DFT (LDA) run on ordered InGa0.5Al0.5O3 (P-6m2) finished: harmonic mean of the directional hole effective masses = 1.832 mₑ
DFT-r2SCAN run on GeSc2Se2Te2 (I-4m2), -2% biaxial strain in the (001) plane finished: harmonic mean of the directional hole effective masses = 0.179 mₑ, strain-induced change in total energy = 10.62 meV atom⁻¹, average in-plane normal stress (+ tensile, − compressive) = -3.343 GPa
DFT-PBEsol run on ordered AlTa0.5Nb0.5S4 (C2), +3% biaxial strain in the (001) plane, other dimensions held (remark: doubtful) finished: harmonic mean of the directional hole effective masses = 1.220 mₑ
DFT-PBE run on ordered Mg0.5Zn0.5O (P3m1), +2% uniaxial strain along [0001], other dimensions held finished: harmonic mean of the directional hole effective masses = 0.957 mₑ
GLLB-SC run on ordered CdS0.75Se0.25 (P3m1) finished: harmonic mean of the directional hole effective masses = 0.422 mₑ
RPBE run on Ga2AlBN4 (P-6m2) (remark: doubtful) finished: harmonic mean of the directional hole effective masses = 1.515 mₑ
DFT (LDA) run on ordered Na0.5Li2.5P (P3m1) (remark: doubtful) finished: harmonic mean of the directional hole effective masses = 0.613 mₑ
mBJ run on LaYO3 (P3m1), +1.5% biaxial strain in the (10-10) plane (remark: doubtful) finished: harmonic mean of the directional hole effective masses = 1.532 mₑ
DFT (LDA) run on Ti3SnO8 (C2/m), +2.4% biaxial strain in the (001) plane finished: harmonic mean of the directional hole effective masses = 2.469 mₑ, strain-induced change in total energy = 11.04 meV atom⁻¹, average in-plane normal stress (+ tensile, − compressive) = 7.272 GPa
DFT-PBEsol run on Mg2CdZn3O6 (Cm), +1% biaxial strain in the (001) plane (remark: doubtful) finished: harmonic mean of the directional hole effective masses = 0.646 mₑ
LAK run on Tl2In2IClBr2 (P4mm) finished: harmonic mean of the directional hole effective masses = 0.481 mₑ
LAK run on SnGeSi2O8 (Immm), +2% uniaxial strain along [100] finished: harmonic mean of the directional hole effective masses = 1.380 mₑ, strain-induced change in total energy = 4.700 meV atom⁻¹, applied uniaxial stress (σ > 0 for tension) = 8.340 GPa